DFT results

Compound	Symmetry	Case	Theory	Remark	Result
clean Cu(111) surface	-	reaction Hf(NEtMe)4 → C12H31HfN4* + H* (by C-H scission; Hf(NEtMe)4 = tetrakis(ethylmethylamido)hafnium) at a full inhibitor layer of acetylacetone (enol) (bound by Hacac → C5H7O2* + ½ H2; 2.7 per nm²), 1.48 nm² cell	r²SCAN+rVV10	the inhibitors move aside, over an unknown barrier	Bader charge on the reacting Cu atom in the transition state 0.06 e; Bader charge on the reacting C atom in the transition state 0.54 e; Bader charge on the reacting H atom in the transition state -0.27 e
monoclinic InGaZnO4	P2/m, monoclinic	defect pair of an oxygen interstitial and hydrogen in an interstitial position, Ga and Zn ordered in rows, charge 0, spin 1/2, about C1 symmetry, nucleus: Zn with 5 O at 1.96 to 2.05 Å, 2.05 Å from the atom with the most spin	DD-PBE0 on HSE06 geometries	this charge is never the stable one	quadrupole coupling constant of ⁶⁷Zn -15.8 MHz; site spin magnetisation (Voronoi-cell integration) -0.001 electrons
elementary step CCHCO* + * → CHC* + CO* on Ir(211)	-	-	harmonic transition-state theory on r²SCAN+rVV10//rev-vdW-DF2	the same calculation in rev-vdW-DF2 missed its lab check on barriers	log10 of the forward rate constant in s⁻¹ at 200 °C 9.7; log10 of the forward rate constant in s⁻¹ at 300 °C 10.4; log10 of the forward rate constant in s⁻¹ at 400 °C 10.8; log10 k_b (s⁻¹ per site, unit coverages) at 300 °C -3.7
F on N's site in a stack of monoclinic HfO2(010) between TiN(001) electrodes with 3.7 more O per nm²	-	in the electrode's outer plane at interface 1, at a site bonded to 5 Ti, 9.4×10¹³ per cm²	r2SCAN meta-GGA	one site in one model; only its sign was checked against measurements	ΔΦ_B,n (> 0 when the effective work function increases) 0.00 eV
polar orthorhombic (Pca21) ZrO2	-	(011) film at +3% biaxial strain, single domain, axis 1 the long one and 3 along the polarization as counted from fluorite	DFT-LDA	not checked against measurements	elastic constant C11 272 GPa; elastic constant C22 343 GPa; elastic constant C33 345 GPa; elastic constant C23 107 GPa; elastic constant C13 73 GPa; elastic constant C12 100 GPa
HfZrO4	P21	Ge on Zr's site, an ordered alloy, with the pure elements as reservoirs	rev-vdW-DF2 with HSE06 band edges	not checked against measurements	formation energy ΔE_f with the Fermi level at the center of the bandgap 6.68 eV; ground-state defect charge for E_F − E_V = E_g/2 0.00 e
surface step Al(CH3)3* + TaF5* → Al(CH3)3F* + TaF4* on the aluminum-terminated (110) face of Al3Ta	-	-	rev-vdW-DF2	further bonds break past the saddle	transition-state Ta–F bond length for the bond being broken 2.24 angstrom; TS Al···F distance (bond formation) 4.24 angstrom; transition-state imaginary-mode wavenumber with immobile slab atoms, sign dropped 143 cm⁻¹; zero-point vibrational energy correction to the forward reaction barrier -0.08 eV
gas-phase reaction Ga(guan) → Ga + guan	-	guan: N,N'-diisopropyl-2-dimethylamidoguanidinato	PBE0-D3(BJ)	-	length of the Ga-N bond to the dissociating ligand before dissociation 2.114 angstrom; total Mayer-Wiberg bond order to the leaving ligand 1.10; q_Bader(leaving ligand) in the reactant -0.61 e; D_e to unrelaxed fragments 435 kJ mol⁻¹